Calculated properties

Nb2Te3 (No. 11) by DFT (PBEsol) => cell volume per atom 23.5 Å³/atom
gallium tantalate (No. 12), (110) surface plane, 7.2 Å film by DFT (r2SCAN) => calculated lowest direct band-gap energy E_dir 4.372 eV
La8Bi2AsP3Te2 (No. 12) by PET-OMAD-S (machine-learned potential) => ΔE_f -1.33 eV atom⁻¹
Pd6Au5In (Immm) by hybrid DFT (HSE06) => DOS within ~0.4 eV of E_F 0.240 states/eV per atom
RbAg3Br6 (No. 1), neutral Br vacancy (site 1 of 6), 30-atom cell by DFT (PBEsol) (remark: doubtful: the moment doesn't fit the electron count, so bands are partly filled on this k-mesh) => net spin magnetic moment per cell 0.825 μ_B, largest on-site spin moment 0.158 μ_B
ordered Cs0.5Rb0.5K2OCl (No. 83) by DFT (PBEsol) => cell volume per atom 28.4 Å³/atom
Fe6Cr2MoMn3 (No. 71) by DFT (r2SCAN) (remark: doubtful) => cell volume per atom 12.4 Å³/atom
TiTa (No. 129), (100) surface plane, 14.7 Å film by r²SCAN+SOC => calculated VBM–CBM gap 0.00 eV
La4SnPbGe4 (P4/m) by DFT (r2SCAN) => ρ_calc 7.229 g/cc, average nearest-neighbor distance 2.899 Å, lattice constant a 7.770 Å, unit-cell parameter c 4.460 Å, mean separation ⟨d⟩ between tin and its 4 closest neighbors 3.102 Å, mean separation ⟨d⟩ between lead and its 4 closest neighbors 3.144 Å
Pt5AlSi (P4/mmm), Cd substituting for Al, 1 in 4 by DFT (r2SCAN) => DOS within ~0.4 eV of E_F 0.462 states/eV per atom
Ta3Cr (No. 123), neutral B interstitial, 32-atom cell by DFT (PBEsol) => DOS within ~0.4 eV of E_F 1.028 states/eV per atom
TiMoCN (No. 186) by DFT (LDA) => DOS within ~0.4 eV of E_F 0.745 states/eV per atom, largest on-site spin moment 0.001 μ_B
M-type GdTaO4 (C2/c), Pb substituting for Ta, 1 in 4 by HSEsol => calculated largest spacing between adjacent energy levels near the Fermi level 3.569 eV, calculated HOMO-LUMO energy gap ΔE_HL 0.162 eV, net spin magnetic moment per cell 27 μ_B, largest on-site spin moment 6.939 μ_B
HgTeSe2 (No. 12), nanosheet, 3 layers by HSEsol => calculated lowest direct band-gap energy E_dir 1.196 eV
Mg5In (R32) by MS1 => DOS within ~0.2 eV of E_F 0.414 states/eV per atom
Au5AgSi (No. 123), neutral Ag interstitial, 28-atom cell, from the pure elements by AM05 (remark: doubtful: it includes the strain energy of another functional's geometry) => E_form 0.38 eV
CrFe3Ir4 (I4/mmm) by PET-OMat-S (machine-learned potential) => cell volume per atom 12.6 Å³/atom
SrPS4 (P-1), (110) surface, 10.8 Å film by r²SCAN+rVV10 => electron affinity χ 3.72 eV
Ca4IrO6 (No. 167), substitutional Sb impurity at the Ir site, 1 in 4 by DFT (r2SCAN) => calculated largest spacing between adjacent energy levels near the Fermi level 2.656 eV, calculated HOMO-LUMO energy gap ΔE_HL 0.000 eV
Ir2InO6 (P-31m), (11-20) surface, 7.7 Å film by hybrid DFT (HSE06) (remark: doubtful: the cells may differ in a second way, such as a distortion that only some of them made, so their differences needn't come from the stated change) => largest on-site spin moment 0.804 μ_B
Ti2Ru6C (No. 225) by MS-B86bl => ΔE_f -0.29 eV atom⁻¹
Zn5S2SeTe2 (Cm), neutral S vacancy (site 1 of 2), 30-atom cell, from the pure elements by DFT (PBEsol) => E_form 3.62 eV
Pb6SnS7 (No. 71) by hybrid DFT (HSE06) => calculated largest spacing between adjacent energy levels near the Fermi level 0.610 eV, calculated HOMO-LUMO energy gap ΔE_HL 0.610 eV
V3Cr2 (No. 139) by DFT (r2SCAN) => DOS within ~0.2 eV of E_F 1.164 states/eV per atom
MgNi2O4 (No. 141), substitutional Ca impurity at the Mg site, 1 in 4 by hybrid DFT (HSE06) (remark: doubtful: it includes the strain energy of another functional's geometry) => substitutional energy 0.17 eV
MgIr2In (No. 225), (110) surface plane, 8.9 Å film by DFT (PBEsol) => work function Φ 4.48 eV
Ca2AgO6I (No. 146), substitutional Pd impurity at the Ag site, 1 in 4 by hybrid DFT (HSE06) (remark: doubtful) => calculated largest spacing between adjacent energy levels near the Fermi level 1.718 eV
La2ZnCrO6 (R-3), Al substituting for Zn, 1 in 4 by DFT (r2SCAN) => net spin magnetic moment per cell 9 μ_B, largest on-site spin moment 2.299 μ_B
ordered Si0.5Ge0.5 (No. 69), (110) surface plane, 12.7 Å film, hydrogen-capped by DFT (LDA) => ionisation energy 4.52 eV
Ba2NbIrO6 (No. 225), substitutional Bi impurity at the Ba site, 1 in 8 by DFT (LDA) (remark: doubtful) => net spin magnetic moment per cell 0.237 μ_B, largest on-site spin moment 0.040 μ_B
VMo2TaS8 (Pmm2), Nb substituting for Mo (site 2 of 2), 1 in 4 by hybrid DFT (HSE06) (remark: doubtful: it includes the strain energy of another functional's geometry) => substitutional energy -0.61 eV
V2Fe (No. 164), (11-20) surface plane, 8.1 Å film by hybrid DFT (HSE06) => calculated VBM–CBM gap 0.00 eV